First-principles data

HISS run on amorphous In-Zn-O (In:Zn = 5:1) containing one interstitial N2 molecule, next to a cavity, relaxed structure at charge 0: N2 molecule bound to In through one N at 2.61 Å, other N not metal-bound, EF at CBM, vs. N2(g) (remark: a learned potential made the glass; not checked against measurements; without dispersion; one site in one model) finished: formation energy (charge 0) = 1.11 eV
DFT (r2SCAN) run on single N-for-O substitution in a low-density model of amorphous InGaZnO4 at 5.24 g/cm³, EF at the CB minimum, chemical potentials set to half the N2 and O2 energies, oxygen site previously 1.83 Å from Ga, 1.98 Å from Zn and 2.05 Å from In (remark: a learned potential made the glass; not checked against measurements, and a related check on crystals missed; a single hole may be bound too weakly; one site in one model) finished: formation energy (charge 0) = 4.48 eV
rev-vdW-DF2 run on CH3NHCH2 on Ni-terminated δ-Ni2Si(100), axes b < a < c (remark: this method missed its lab check) finished: formation energy (against CH4(g), NH3(g) and H2(g)) = 1.17 eV
rev-vdW-DF2 run on SiBrI surface species on an WSi2(112) slab (tetragonal, Si-terminated) (remark: this method missed its lab check) finished: formation energy (against HBr(g), SiH4(g), HI(g) and H2(g)) = -2.53 eV
r2SCAN+rVV10//rev-vdW-DF2 run on Rh(CO)3 on Rh(111) (remark: the same calculation in rev-vdW-DF2 missed its lab check; the slab's lower magnetic state isn't used) finished: formation energy (against Rh(s), CH4(g), H2O(g) and H2(g)) = 3.69 eV
rev-vdW-DF2 run on atomic N adsorbed on Si-terminated C54-TiSi2(111) (remark: this method missed its lab check) finished: formation energy (against NH3(g) and H2(g)) = -0.39 eV
hybrid DFT (HSE06) run on O-site N dopant in amorphous InGaZnO (In/Ga/Zn = 3/2/1), EF at the CB minimum, chemical potentials set to half the N2 and O2 energies, oxygen site previously 1.82 Å from Ga, 1.88 Å from Zn and 2.14 Å from In (remark: a learned potential made the glass; not checked against measurements, and a related check on crystals missed; one site in one model) finished: formation energy (charge +1) = 4.38 eV, formation energy (charge -1) = 4.43 eV
rev-vdW-DF2 run on Ti(N(CH3)2)3(NH3)Cp adsorbed on N/Ti-terminated TiN(100) (remark: this method missed its lab check) finished: formation energy (against Ti(s), CH4(g), NH3(g) and H2(g)) = 7.63 eV